Calculated properties

Q: What does r2SCAN give for a single silicon adatom on the silicon-terminated (112) face of ThSi₂-structured LaSi₂ (unreconstructed, termination with the lowest surface energy) (remark: not checked against measurements; a lower path may exist; this ideal face wouldn't be stable in equilibrium)?
A: The Vineyard hopping prefactor ν, [-110] direction is 6.0 THz and the absolute value of the imaginary vibrational frequency at the transition state, along [-110] is 3.9 THz.

Task: estimate the transition-state theory on r2SCAN+rVV10 result for an isolated Ir adatom on 2 ML of pseudomorphic Ir on Ru(0001) (remark: not checked against measurements; the program warned about an electronic state; the added element's arrangement is assumed).
Answer: Γ_hop per path in the easiest direction at 25 °C 310000 s⁻¹, Γ_hop per path in the easiest direction at 100 °C 7.5e+06 s⁻¹, Γ_hop per path in the easiest direction at 250 °C 2.9e+08 s⁻¹ and Γ_hop per path in the easiest direction at 400 °C 2.2e+09 s⁻¹

Q: What does PBEsol give for fcc Al Σ3 (55-7)/(-1-13) [1-10] asymmetric tilt grain boundary (remark: not checked against measurements; a lower structure may exist)?
A: The separation work is 1.76 J m⁻².

Q: What does harmonic transition-state theory on r2SCAN+rVV10//rev-vdW-DF2 give for the surface reaction RhF₆* → RhF₅* + F* on the Si-terminated MnP-type RhSi(011) surface (axes b < a < c) (remark: the same calculation in rev-vdW-DF2 missed its lab check on barriers; it probably has a faster way to split)?
A: The base-10 logarithm of the forward reaction rate constant in s⁻¹ at 200 °C is 11.2, the base-10 logarithm of the forward reaction rate constant in s⁻¹ at 300 °C is 11.5, the base-10 logarithm of the forward reaction rate constant in s⁻¹ at 400 °C is 11.7, the log10(k_rev/s⁻¹) at 300 °C, per site at unit coverages is -14.6 and the log10 of the reactive sticking probability at 300 °C is 0.0.